- β-Si3N4(0001) with 6.0 NH2 and 6.0 NH per nm², band of the Si-N stretch of NH2 bonded to Si (mixed with the motion of the slab's own bonds; one mode per cell) at the reacting site after the step N-HfCl2(NH2)* + NH3 → N-HfCl(NH2)2* + HCl (earlier: HfCl4 binds at N-H and loses Cl as HCl, then NH3 replaces the grafted group's Cl with NH2, releasing HCl), 1.5 nm² cell: r2SCAN+rVV10 (remark: not checked against measurements; the product may have lower forms; less sure, as it couples to atoms that were held) infrared intensity (per cell, field normal to the surface) 6.9 km/mol
- the transition state of the gas-phase insertion WH2Cp2 + SiF2 → WH(SiHF2)Cp2, singlet path: ωB97X-D3(BJ) W-H distance (breaking bond) 2.13 Å, W-H Mayer bond order (breaking bond) 0.27, W-Si distance (forming bond) 2.74 Å, W-Si Mayer bond order (forming bond) 0.79, Si-H distance (forming bond) 1.63 Å, Si-H Mayer bond order (forming bond) 0.64
- elementary step CHC(O)O* + * → CO2* + CH* on Pt(111): optB88-vdW//rev-vdW-DF2 (remark: the same calculation in rev-vdW-DF2 missed its lab check) activation barrier from the adsorbed reactant 0.73 eV
- a shorted capacitor of polar (Pca21) Hf0.5Zr0.5O2 (001) between Si-ended CoSi2(001) electrodes, 8 cation planes thick, ordered alloy, fluorite-type CoSi2 strained to fit the film, abrupt single-domain model, polarization counted from cubic fluorite, with 1 O added for each outermost cation at its top interface, at the top electrode: TASK on r2SCAN+rVV10 geometries (remark: the same calculation in r2SCAN+rVV10 missed its lab check; the electrode is strained by up to 5.1%; an electrode reconstructed; includes any change in the interface's bonding) change in the electron barrier on polarization switching (pointing away from the electrode minus toward it) 0.25 eV
- pristine Ir(111) slab, band of the antisymmetric deformation of CH3 bonded to Ir (mixed with the antisymmetric deformation of CH3 bonded to Ga; 2 modes per cell) at the reacting site after the step GaMe3 → GaMe2* + Me*, lateral cell size 1.0 nm²: PBEsol (remark: not checked against measurements; the product may have lower forms) infrared intensity (per cell, field normal to the surface) 0.4 km/mol
- reaction Cu(dmap)2* → Cu(dmap)* + dmap* on Al-terminated θ-CuAl2(001) precovered with 16.4 H per nm², 1.83 nm² cell, dmap: 1-dimethylamino-2-propoxide: r2SCAN+rVV10//rev-vdW-DF2 (remark: the same calculation in rev-vdW-DF2 missed its lab check on clean surfaces' barriers; the surface itself rearranges; a bond is so stretched that an adsorbate may be little more than its pieces; the layer rearranges into a higher form than its reference, and a lower one may exist; an adsorbed state may be short-lived; it may split as it lands; may include a further rebuilding of the surface) activation barrier from the adsorbed reactant 0.55 eV
- GaAlSb2 (P-4m2), Mo on Ga's site, an ordered alloy: r2SCAN+rVV10 with HSE06 band edges (remark: such peaks were too low in GaN) emission peak if radiative (hole capture at charge 0) 0.50 eV
- gas-phase ion-pair formation e⁻ + Si(OMe)3(dmp) → Si(OMe)3⁻ + dmp⁺ (rearranged) + e⁻, dmp: 3-dimethylaminopropyl: B2GP-PLYP-D3(BJ)//ωB97X-D3(BJ) (remark: not checked against measurements) thermochemical threshold energy at 0 K 7.57 eV